DFT results

When Au (Fm-3m) is calculated with WC (remark: doubtful), the density of states within about 0.4 eV of the Fermi level is 0.343 states/eV per atom. We ran r²SCAN+rVV10 on TiPtSi₂ (Pmn2₁) and found that its density of states within about 0.4 eV of the Fermi level is 0.360 states/eV per atom. When YB₂C₂ (P4/mbm) is calculated with PBE, the density of states within about 0.4 eV of the Fermi level is 0.175 states/eV per atom. We ran LDA on alpha-Ta5Si3 (I4/mcm) and found that its density of states within about 0.4 eV of the Fermi level is 0.369 states/eV per atom.